First-principles data

Compound, Space group, Case, Method, Remark, Result
reaction CCHCHO* + O* → CCHCO* + OH* on the Ir(111) surface, -, -, rev-vdW-DF2, not checked against measurements, ΔE_rxn (species adsorbed separately) 0.18 eV
Sn_Ga with added F near the a-Al2O3/a-InGaZnO4 interface, -, distance from interface 1 into the amorphous InGaZnO4: 6.9 Å, HSE06, one site in one model; shallow levels aren't counted; includes a wider rearrangement of the stack, charge state stable throughout the band gap of amorphous InGaZnO4 0.00 e
amorphous In-Ga-Zn oxide (In:Ga:Zn = 4:2:3), -, "In atom (bonded to 5 O and 1 H; to 5 O without the defect; 2.39 Å from the defect) at interstitial H (charge -1; as H on metal; nearest metals Zn at 1.7 Å, Zn at 1.8 Å, In at 2.4 Å, In at 3.2 Å and Ga at 3.2 Å)", LAK on r2SCAN geometries, "such values missed their lab check, which had only other elements; a learned potential made the glass; usually not the lowest form at this charge; includes a lasting rearrangement of the glass", ¹¹⁵In NMR quadrupolar coupling parameter C_Q -115 MHz
gas-phase reaction GaCl2(dmp) → GaCl2 + dmp, -, dmp: 3-dimethylaminopropyl, PBE0-D3(BJ), -, initial-state Ga-C bond length for the ligand that is lost 1.966 Å; initial-state Ga-N bond length for the ligand that is lost 2.122 Å; total Mayer-Wiberg bond order to the leaving ligand 1.23; net Bader charge on the leaving group in the reactant -0.24 e; unrelaxed electronic dissociation energy 456 kJ/mol
amorphous 1:1:4 indium-gallium-zinc oxide, -, "O atom (bonded to 1 In and 3 Zn at 2.00 to 2.11 Å), quenched, defect-free, sample ID 1", r2SCAN with semicore states, such values missed their lab check; a learned potential made the glass, ¹⁷O quadrupolar coupling constant C_Q 3.24 MHz
tetragonal pentatungsten trisilicide, I4/mcm, "missing W atom (VW), W-16k site", RPBE + dilute-defect thermodynamics, not checked against measurements, effective E_f of the defect in stoichiometric material at low T 1.19 eV
elementary step CH3CHCH2* + * → CH2CHCH2* + H* on Rh(211), -, -, rev-vdW-DF2, -, "C–H distance in the transition state, breaking bond 1.38 Å; imaginary frequency of the transition state (magnitude, rigid slab) 503 1/cm; Bader charge on the adsorbate in the transition state (net) -0.04 e; ΔE_ZPE‡ for the forward reaction -0.11 eV"
a Ge dangling bond (backed by two Si and one Ge) near the interface of SiO2 on relaxed Si0.5Ge0.5(001), -, "1.4 Å into the Si0.5Ge0.5 from interface 1, total charge 0, reaction: Ge• + H2 → Ge-H + H", HISS, "one path at one site in one model; the released atom ends up bonded, not free; an end point may not be fully relaxed; the same calculation in HSE06 missed its lab check", "initial-state energy relative to the isolated neutral dangling bond and gas-phase H2 0.20 eV; energy of the transition state with respect to the neutral dangling bond plus free H2 1.55 eV; FS energy referenced to the separated reactants, neutral dangling bond and gas-phase H2 0.59 eV; ΔE_rxn (separated reactants → separated products) 1.38 eV"
"vacancy-compensated antipolar Pbca-Hf0.5Zr0.5O2 (3.12 cation% Y, 3.12 cation% Ga, 1.56% of O sites vacant)", -, "relaxed lattice parameters and positions (zero stress), one Hf15Zr15YGaO63 SQS, no configurational averaging", LDA, not checked against measurements, energy above the polar orthorhombic phase (Pca2_1) -13.3 meV per formula unit
"Si-rich hydrogenated amorphous silicon nitride (a-SiN:H, 13 at.% H, Si52N56H16 supercell)", -, "reaction Si-H + H2O → Si-OH + H2 of one molecule with one Si-H bond, at one 1.49 Å bond picked for a low transition state, with the attacked Si bonded to 1 H, 2 N and 1 Si, and the leaving H to 1 Si", r2SCAN+rVV10, the glass is a bond-switching model, "ΔZPE of the pre-reaction complex (vs. free molecule + bare glass) 0.11 eV; ΔZPE‡ relative to the separated gas molecule and glass host -0.01 eV; ZPE-corrected minus uncorrected reaction energy (relative to the free gas and the empty glass, by-product released to the gas phase) -0.14 eV"
low-density amorphous InGaZnO4 (5.53 g/cm³), -, "O atom (bonded to 1 In, 2 Ga and 1 Zn; 3.66 Å from the defect) at interstitial H (charge -1; as H on metal; nearest metals Zn at 1.6 Å, Zn at 2.0 Å, Zn at 2.6 Å, Ga at 3.1 Å and Ga at 3.2 Å)", HSE06 on r2SCAN geometries, "such values missed their lab check; a learned potential made the glass; usually not the lowest form at this charge; the sign means little, as η is near 1", ¹⁷O quadrupolar coupling constant C_Q -3.10 MHz
gas-phase dissociative ionization e⁻ + ZnEt2(thf) → ZnEt(thf)⁺ + C2H5 + 2 e⁻, -, thf: tetrahydrofuran, r2SCAN-D4//ωB97X-D3(BJ), not checked against measurements, 0 K thermochemical threshold energy 7.57 eV
asymmetric 22.6° grain boundary (13 -11 3)/(7 13 -9) (Σ13) in CsCl-type NiAl, -, -, r2SCAN, not checked against measurements, grain boundary formation energy 1.31 J m-2
rs-GaN with 4.17 cation% Yb, -, "relaxed lattice parameters and positions (zero stress), one Ga46Yb2N48 SQS, no configurational averaging", HSE06 on r2SCAN+rVV10 geometries, this method missed its lab check; 4f levels left out, calculated electronic band gap (counting any defect levels) 1.82 eV
gas-phase dissociative ionization e⁻ + AlMeBr2 → AlBr2⁺ + CH3 + 2 e⁻, -, -, PBE0-D3(BJ)//ωB97X-D3(BJ), not checked against measurements, 0 K thermochemical threshold energy 11.01 eV
bare Mo(110) surface, -, "HCOOH adsorbed, slab cell with a surface area of 1.12 nm²", transition-state theory on optB88-vdW//r2SCAN+rVV10, not checked against measurements, Arrhenius activation energy of molecular desorption at 250 °C 1.67 eV; log10 of the molecular desorption rate constant in s⁻¹ at 150 °C -1.8; log10 of the molecular desorption rate constant in s⁻¹ at 250 °C 2.1; log10 of the molecular desorption rate constant in s⁻¹ at 350 °C 4.6; log10 of the molecular desorption rate constant in s⁻¹ at 450 °C 6.4
the gas-phase dissociative electron attachment e⁻ + RhBr(CO)3 → Rh(CO)3⁻ + Br, -, -, ωB97M-V//ωB97X-D3(BJ), not checked against measurements, 0 K thermochemical threshold energy 1.02 eV
"dried amorphous SiO2, with strained, exposed Si and 1.4 free OH per nm²", -, "C atom (bonded to 2 H, C and S) of intact adsorbed EtSH, coverage 0.69 per nm²", HSE06 ΔSCF on r2SCAN+rVV10 geometries, "not checked against measurements; one small patch, and a learned potential made the glass; the surface is metastable, as it has a lower form; at best metastable, as a reacted form is lower", "core-level C 1s binding-energy shift (relative to C bonded to 2 H, C and S in gaseous EtSH) 0.85 eV"
amorphous 5:1:6 indium-gallium-zinc oxide, -, "Zn atom (bonded to 3 O and 1 H; to 4 O without the defect; 1.74 Å from the defect) at interstitial H (charge -1; as H on metal; nearest metals Zn at 1.7 Å, Zn at 1.7 Å, Zn at 1.8 Å, In at 2.9 Å and Zn at 3.3 Å)", LAK on r2SCAN geometries, such values missed their lab check; a learned potential made the glass; usually not the lowest form at this charge; includes a lasting rearrangement of the glass, C_Q(⁶⁷Zn) 23.8 MHz
LiF(100), -, "reaction Li* + F* + NMe3(g) → Li vacancy + LiF(NMe3)(g) at a top Li atom (originally bonded to 5 F), A = 1.18 nm² per surface cell", HSE06-D3(BJ)//r2SCAN+rVV10, not checked against measurements, "overall reaction energy, normalised to the number of atoms removed 3.32 eV"
nitrogen replacing a dangling-bond silicon atom back-bonded to three carbon atoms close to the interface of SiO2 with the polar surfaces of 4H-SiC, -, "d = 0.8 Å into 4H-SiC, interface 1: SiO2/Si-face 4H-SiC(0001)", TASK, one site in one model; one charge is only metastable; the same calculation in HSE06 missed its lab check, position of the +2/+1 charge transition level relative to the valence-band maximum of 4H-SiC -0.47 eV; position of the -1/-2 charge transition level relative to the valence-band maximum of 4H-SiC 2.98 eV
the gas-phase dissociative electron attachment e⁻ + SnHF2 → SnHF + F⁻, -, -, ωB97M-V//ωB97X-D3(BJ), not checked against measurements, 0 K thermochemical threshold energy 0.15 eV
O vacancy holding one H in amorphous In-Zn oxide (In:Zn = 1:5), -, site-averaged, HSE06 (relaxed in HSE06), "a learned potential made the glass; not checked against measurements; leaves out levels buried in the valence band, so may be too shallow; some of its traps are shallow in r2SCAN, and may ionise in a larger cell", "E_KS − E_CBM for the filled defect level, q = -1 -0.48 eV"
decomposition of CHNH2* into CHNH* and H* over Ni/Si-terminated NiSi(010) (lattice constants ordered b < a < c), -, -, r2SCAN+rVV10//rev-vdW-DF2, not checked against measurements, ΔE_rxn (species adsorbed separately) -0.25 eV
otherwise Br-covered Si(001) with a (2×1) reconstruction, -, "reaction GeH4(g) → GeH3* + H* (dissociative adsorption) at the two atoms of one dimer (bare Si and bare Si), lateral cell area of 2.36 nm²", transition-state theory on rev-vdW-DF2//r2SCAN+rVV10, r2SCAN+rVV10 missed its lab check on barriers, "log10 of the surface reaction rate constant in s⁻¹, starting from the adsorbed state, at 800 °C 11.3; log10 of the surface reaction rate constant in s⁻¹, starting from the adsorbed state, at 1000 °C 11.5"
interstitial molecular O2 in amorphous indium zinc oxide (In:Zn = 2:1), -, "next to a void, where at charge 0 it settles as molecular O2 in the triplet state, one O lacking metal bonds and the other forming a 2.56 Å bond to In", HISS, "a learned potential made the glass; not checked against measurements, and a related check on crystals missed; one site in one model", correlation energy U including structural relaxation -0.17 eV
Al vacancy on Al/Mo-terminated A15 Mo3Al(100), -, "unreconstructed surface, lowest-energy termination", r2SCAN + transition-state theory with r2SCAN vibrations, this method missed its lab check on pure metals' adatoms; a lower path may exist; may include the magnetism of the slab's underside; uses lower magnetic states in which it wasn't relaxed; this ideal face wouldn't be stable in equilibrium, "log10 of the defect diffusion coefficient in cm²/s at 300 °C along the faster of two orthogonal surface directions -19.2; log₁₀ of the surface diffusion parameter δD_s (cm³/s) for mass transport on a stoichiometric crystal at 100 °C, along the higher-diffusivity of two orthogonal in-plane axes -68.4; log₁₀ of the surface diffusion parameter δD_s (cm³/s) for mass transport on a stoichiometric crystal at 300 °C, along the higher-diffusivity of two orthogonal in-plane axes -46.9; log₁₀ of the surface diffusion parameter δD_s (cm³/s) for mass transport on a stoichiometric crystal at 400 °C, along the higher-diffusivity of two orthogonal in-plane axes -41.0"
isolated neutral C–In atom pair, -, most stable electronic state found, scalar-relativistic r2SCAN, -, energy of the HOMO with the atoms 0.15 Å apart -7.38 eV; energy of the HOMO with the atoms 0.2 Å apart -6.40 eV; energy of the HOMO with the atoms 0.25 Å apart -6.57 eV; energy of the HOMO with the atoms 0.3 Å apart -6.54 eV; energy of the HOMO with the atoms 0.35 Å apart -6.62 eV; energy of the HOMO with the atoms 0.4 Å apart -6.55 eV
the reaction SiCl2I* → SiCl2* + I* on hexagonal MoSi2(10-11), -, -, non-spin-polarized r2SCAN+rVV10//rev-vdW-DF2, the same calculation in rev-vdW-DF2 missed its lab check; these minima needn't be the lowest, "activation barrier of the forward step, referenced to the local minimum just before the saddle point 0.135 eV; reverse activation barrier from the local minimum immediately after the transition state 0.559 eV"
gaseous GaMe3(OMe2)⁺, -, "doublet, cation of: (dimethyl ether)trimethylgallium", ωB97X-D3(BJ), -, zero-point energy E_ZP 5.136 eV
"single Ni adatom on suspended graphene with a 555-777 divacancy (3 pentagons, 3 heptagons)", -, -, HSE06+rVV10 on r2SCAN+rVV10 geometries, not checked against measurements, cross-layer diffusion barrier starting at the landing site 2.89 eV
an isolated pair of neutral Tc and Sn atoms, -, "lowest electronic state found, relative to the separate atoms", scalar-relativistic LDA, not checked against measurements, interaction potential at an internuclear distance of 0.35 Å 8413.2 eV; interaction potential at an internuclear distance of 0.4 Å 5768.3 eV; interaction potential at an internuclear distance of 0.45 Å 4134.1 eV; interaction potential at an internuclear distance of 0.5 Å 3066.9 eV; interaction potential at an internuclear distance of 0.6 Å 1755.0 eV; interaction potential at an internuclear distance of 0.7 Å 1009.8 eV